DFT results

When a two-dimensional (2D) nanosheet of silicon ditelluride (SiTe₂) (bilayer, one layer rotated by 180°, Te directly above Te) is calculated with DFT-LDA, the work function Φ is 4.91 eV.
We ran vdW-DF-cx on a two-dimensional (2D) nanosheet of TiSSe (parallel-stacked bilayer, Se on top of S) and found that its work function Φ is 5.56 eV.